First-principles data

Q: What does r²SCAN give for Mo on InGaAs2 (001)?
A: The interface energy is 1.19 J/m².